Computed values

[PET-MAD-S 1.6 (machine-learned potential)] SnP (space group I4mm), (110) surface, 10.8 Å film: surface energy σ = 0.52 J/m2
[RPBE] LaCsNF(11-20) surface (space group R3m), 3.9 Å film: surface energy σ = 0.36 J/m2
[PET-OMAD-S (machine-learned potential)] beta-Ge3N4 (space group P63/m), (0001) surface, 6.1 Å film: surface energy σ = 2.04 J/m2
[MACE-MPA-0 (machine-learned potential)] Ru2Si (space group Pnma), (100) surface, 5.2 Å film: surface energy σ = 2.28 J/m2
[PBE] intermetallic WMo2(001) surface (space group Fmmm), 6.7 Å film (remark: doubtful: it includes the strain energy of another functional's geometry): surface energy σ = 2.90 J/m2
[MACE-MPA-0 (machine-learned potential)] TiVGe4 (space group F222), (110) surface, 6.4 Å film: surface energy σ = 1.33 J/m2
[PET-OMAD-S (machine-learned potential)] indium gallium sulfide (InGaS3) (space group R3c), (11-20) slab, 9.5 Å film: surface energy σ = 0.41 J/m2
[PET-OMAD-S (machine-learned potential)] scandium indium nitride (ScInN2) (space group R-3m), (11-20) slab, 14.8 Å film: surface energy σ = 2.14 J/m2